Calculated properties

Formula  Symmetry  System  Method  Remark  Surface energy [J/m2]  experiment
WP2  Cmc21, no. 36  (0 1 0) slab, 5.6 Å film  DFT-PBEsol  -  1.7  -
MgO  F-43m  (110) surface, 11.2 Å film  PET-OMAD-S (machine-learned potential)  -  1.4  MgO (Fm-3m): surface energy = 1.2 J/m² (single crystal, solid-vapour)
MoPb2  P6422, no. 181  (0001) slab, 5.0 Å film  MACE-MPA-0 (machine-learned potential)  -  0.1  -
Cd2ZnS2Se  Imm2  (010) surface, 18.2 Å film  PET-MAD-S 1.6 (machine-learned potential)  -  0.5  -
WSiC2  P3m1, no. 156  (11-20) slab, 6.2 Å film  DFT (LDA)  doubtful: it includes the strain energy of another functional's geometry  2.4  -
hcp Ti  -  (0001) slab, 6.9 Å film  DFT (LDA)  -  2.3  Ti (P63/mmc): mean surface energy = 1.7 J/m²
ZrTiVN3  P3m1  (11-20) surface, 9.1 Å film  DFT-PBEsol  -  2.5  -
Ni2GeSi  Pmc21, no. 26  (0 1 0) slab, 5.7 Å film  DFT (LDA)  doubtful: it includes the strain energy of another functional's geometry  2.3  -
wurtzite CdSe  P63mc, no. 186  (10-10) slab, 3.7 Å film  rSCAN  doubtful: it includes the strain energy of another functional's geometry  0.3  -
AuCu4  R-3m, no. 166  (10-11) slab, 6.9 Å film  EAM (force field)  -  1.4  Cu0.8Au0.2 (alloy): mean surface energy = 1.16 J/m² (1123 K)
ScInN2  P4/mmm, no. 123  (1 1 0) slab, 11.3 Å film  PET-OMAD-S+D3(BJ) (machine-learned potential)  -  1.6  -
HfNb2CN2  Imm2  (010) surface, 4.4 Å film  PET-OMat-S (machine-learned potential)  -  1.3  -
TiMoAl4  C2/m  (001) surface, 12.1 Å film  DFT (r2SCAN)  -  1.8  -
GaAl4As5  Imm2, no. 44  (1 0 0) slab, 6.0 Å film  DFT-PBE  doubtful: it includes the strain energy of another functional's geometry  0.7  -
CoB  Pnma  (100) surface, 7.6 Å film  DFT-PBE  doubtful: it includes the strain energy of another functional's geometry  3.0  -
RhIrO4  Cmmm  (010) surface, 6.4 Å film  SevenNet-0 (machine-learned potential)  -  0.8  -
β-ZrSi  Cmcm, no. 63  (0 1 0) slab, 14.9 Å film  MACE-MPA-0 (machine-learned potential)  -  1.9  -
CoAl3  P4/mmm  (110) surface, 5.8 Å film  CHGNet 0.3.0 (machine-learned potential)  -  1.0  -
TiNiSi2  Pmn21, no. 31  (1 0 0) slab, 5.7 Å film  revPBE  doubtful: it includes the strain energy of another functional's geometry  1.2  -
CdO  F-43m, no. 216  (1 1 0) slab, 7.2 Å film  DFT-PBEsol  -  0.8  CdO (Fm-3m): mean surface energy = 0.5 J/m² (rough surface enthalpy from heat of dissolution of powder, heat of solution calorimetry)
AgCuGa2O4  P-6m2  (11-20) surface, 7.5 Å film  DFT-PBE  doubtful: it includes the strain energy of another functional's geometry  1.1  -
cubic double perovskite Ba2CaMoO6  -  (1 1 0) slab, 12.0 Å film  vdW-DF  doubtful: it includes the strain energy of another functional's geometry  1.1  -
Cu  Fm-3m  (311) surface, 4.3 Å film  DFT (LDA)  doubtful: it includes the strain energy of another functional's geometry  2.1  Cu (Fm-3m): mean surface energy = 1.65 J/m² (solid-vapour)
MoReS2Te2  Imm2, no. 44  (1 1 0) slab, 15.3 Å film  DFT-PBE  -  0.4  -
MnNiAl  P63/mmc  (11-20) surface, 8.3 Å film  DFT (LDA)  doubtful: it includes the strain energy of another functional's geometry  2.5  -
ZrS2  Pca21, no. 29  (1 0 0) slab, 6.4 Å film  DFT (LDA)  doubtful: it includes the strain energy of another functional's geometry  1.1  -
FePtNi2  Pmmm, no. 47  (1 1 0) slab, 8.4 Å film  SevenNet-l3i5 (machine-learned potential)  -  1.9  -
lacunar spinel V4GaS8  F-43m, no. 216  (0 0 1) slab, 14.4 Å film  CHGNet 0.3.0 (machine-learned potential)  -  0.2  -
CdSiNSb  P3m1, no. 156  (11-20) slab, 3.9 Å film  DFT-PBE  -  0.3  -
Fe2Co5  C2/m, no. 12  (1 0 0) slab, 7.9 Å film  DFT (LDA)  doubtful: it includes the strain energy of another functional's geometry  3.7  -
TiHfCN  P4/mmm, no. 123  (1 1 0) slab, 6.8 Å film  PET-OMat-S (machine-learned potential)  -  1.3  -
B1 YN  -  (0 0 1) slab, 14.6 Å film  LAK  doubtful: it includes the strain energy of another functional's geometry  1.0  -